Computed values

When Li2TaAsO6 (space group R3) is calculated with HSE06@PBE, the calculated VBM–CBM gap is 4.4 eV.
When GeSi9C2 (space group P3m1) (+2.25% biaxial strain in the (0001) plane) is calculated with PBE, the calculated VBM–CBM gap is 0.0 eV.
We ran PBEsol on tetragonal TaCoAl2 (space group #119) and found that its calculated VBM–CBM gap is 0.0 eV.
We ran WC on rutile-type iron(II) fluoride (+1% biaxial strain in the (001) plane) and found that its calculated VBM–CBM gap is 0.5 eV.
We ran PBEsol on NaLiSO (space group P3m1) (remark: doubtful: the gap is so narrow that the bands may be crossed or inverted) and found that its calculated VBM–CBM gap is 0.1 eV.
When tetragonal ordered AlAs0.5Sb0.5 (space group #115) (+2% uniaxial strain along [110]) is calculated with GW (G₀W₀@PBE), the calculated VBM–CBM gap is 1.1 eV.
When antifluorite lithium telluride (space group #225) (at 0.5 GPa) is calculated with r²SCAN, the calculated VBM–CBM gap is 2.9 eV.
When orthorhombic TaNbMo2Al12 (space group #47) is calculated with vdW-DF, the calculated VBM–CBM gap is 0.0 eV.